Simulation summary

At the r2SCAN+rVV10 with HSE06 band edges level, trigonal Te(101̄0) with a cubic FeRh(100) overlayer (remark: this method failed a lab check: a barrier's change between two metals on one substrate) shows an n-type Schottky barrier of 0.361 eV and a p-type Schottky barrier of 0.0507 eV.
According to r2SCAN+rVV10 with HSE06 band edges, cubic TiCoSb(110) with a hexagonal Zr(101̄1) overlayer (remark: this method failed a lab check: a barrier's change between two metals on one substrate) has an n-type Schottky barrier of 0.554 eV and a p-type Schottky barrier of 0.846 eV.
At the r2SCAN+rVV10 with HSE06 band edges level, monolayer SnS2 on Sb(0001) (remark: this method failed a lab check: a barrier's change between two contacts, against spectra) shows an n-type Schottky barrier of 0.212 eV and a p-type Schottky barrier of 2.25 eV.
At the r2SCAN+rVV10 with HSE06 band edges level, cubic InP(110) with a hexagonal Ti₂AlC(0001) overlayer, lattice match 3 (remark: this method failed a lab check: a barrier's change between two metals on one substrate) shows an n-type Schottky barrier of 0.135 eV and a p-type Schottky barrier of 1.25 eV.